At the r2SCAN+rVV10 level, ZnIn6Sb2 (space group P-62m) shows an avg. Bader vol. (Zn) of 18.9 Å³, an avg. Bader vol. (In) of 25.3 Å³ and an avg. Bader vol. (Sb) of 31.8 Å³.